crystal	space group	theory	remark	energy of mixing from SrP3 and SrAs3 in the C2/m structure [meV/atom]
monoclinic SrAsP2	Cm	WC	doubtful: it includes the strain energy of another functional's geometry	17.34